Simulation summary

We ran binary-encounter-Bethe (BEB) theory on Hartree-Fock orbitals with an ωB97M-V threshold on gaseous CH2=C=CH2 (name: allene) (remark: not checked against measurements) and found that its total electron-impact ionization cross section at 12 eV is 0.543 Å², its total electron-impact ionization cross section at 15 eV is 1.34 Å², its total electron-impact ionization cross section at 20 eV is 2.71 Å², its total electron-impact ionization cross section at 30 eV is 4.92 Å², its total electron-impact ionization cross section at 50 eV is 6.75 Å² and its total electron-impact ionization cross section at 70 eV is 7.10 Å².
We ran binary-encounter-Bethe (BEB) theory on Hartree-Fock orbitals with an ωB97M-V threshold on gaseous TiCl3I (name: trichloroiodotitanium) (remark: not checked against measurements; Hartree-Fock's electronic state may differ from DFT's) and found that its total electron-impact ionization cross section at 12 eV is 0.767 Å², its total electron-impact ionization cross section at 15 eV is 2.59 Å², its total electron-impact ionization cross section at 20 eV is 6.96 Å², its total electron-impact ionization cross section at 30 eV is 12.2 Å², its total electron-impact ionization cross section at 50 eV is 16.1 Å² and its total electron-impact ionization cross section at 70 eV is 16.6 Å².
We ran binary-encounter-Bethe (BEB) theory on Hartree-Fock orbitals with an ωB97M-V threshold on gaseous BF(OH2) (name: aquafluoroboron) (remark: not checked against measurements) and found that its total electron-impact ionization cross section at 12 eV is 0.188 Å², its total electron-impact ionization cross section at 15 eV is 0.585 Å², its total electron-impact ionization cross section at 20 eV is 1.37 Å², its total electron-impact ionization cross section at 30 eV is 2.93 Å², its total electron-impact ionization cross section at 50 eV is 4.41 Å² and its total electron-impact ionization cross section at 70 eV is 4.92 Å².
When gaseous iPrOH (name: isopropanol) is calculated with binary-encounter-Bethe (BEB) theory on Hartree-Fock orbitals with an ωB97M-V threshold (remark: not checked against measurements), the total electron-impact ionization cross section at 12 eV is 0.151 Å², the total electron-impact ionization cross section at 15 eV is 0.684 Å², the total electron-impact ionization cross section at 20 eV is 2.63 Å², the total electron-impact ionization cross section at 30 eV is 5.85 Å², the total electron-impact ionization cross section at 50 eV is 8.81 Å² and the total electron-impact ionization cross section at 70 eV is 9.62 Å².
When gaseous (SiCl3)2O (name: hexachlorodisiloxane) is calculated with binary-encounter-Bethe (BEB) theory on Hartree-Fock orbitals with an ωB97M-V threshold (remark: not checked against measurements), the total electron-impact ionization cross section at 12 eV is 0.0367 Å², the total electron-impact ionization cross section at 15 eV is 1.58 Å², the total electron-impact ionization cross section at 20 eV is 6.85 Å², the total electron-impact ionization cross section at 30 eV is 14.6 Å², the total electron-impact ionization cross section at 50 eV is 21.2 Å² and the total electron-impact ionization cross section at 70 eV is 22.7 Å².
We ran binary-encounter-Bethe (BEB) theory on Hartree-Fock orbitals with an ωB97M-V threshold on gaseous GaH3(OMe2) (name: (dimethyl ether)trihydridogallium) (remark: not checked against measurements) and found that its total electron-impact ionization cross section at 12 eV is 0.641 Å², its total electron-impact ionization cross section at 15 eV is 1.70 Å², its total electron-impact ionization cross section at 20 eV is 3.98 Å², its total electron-impact ionization cross section at 30 eV is 7.52 Å², its total electron-impact ionization cross section at 50 eV is 10.5 Å² and its total electron-impact ionization cross section at 70 eV is 11.3 Å².
When gaseous WO2Et2 (name: diethyldioxotungsten) is calculated with binary-encounter-Bethe (BEB) theory on Hartree-Fock orbitals with an ωB97M-V threshold (remark: not checked against measurements; Hartree-Fock's electronic state may differ from DFT's), the total electron-impact ionization cross section at 12 eV is 0.184 Å², the total electron-impact ionization cross section at 15 eV is 1.12 Å², the total electron-impact ionization cross section at 20 eV is 4.60 Å², the total electron-impact ionization cross section at 30 eV is 10.2 Å², the total electron-impact ionization cross section at 50 eV is 15.3 Å² and the total electron-impact ionization cross section at 70 eV is 16.7 Å².
When gaseous (SiH3)2O (name: disiloxane) is calculated with binary-encounter-Bethe (BEB) theory on Hartree-Fock orbitals with an ωB97M-V threshold (remark: not checked against measurements), the total electron-impact ionization cross section at 12 eV is 0.0924 Å², the total electron-impact ionization cross section at 15 eV is 0.961 Å², the total electron-impact ionization cross section at 20 eV is 3.11 Å², the total electron-impact ionization cross section at 30 eV is 6.38 Å², the total electron-impact ionization cross section at 50 eV is 8.80 Å² and the total electron-impact ionization cross section at 70 eV is 9.23 Å².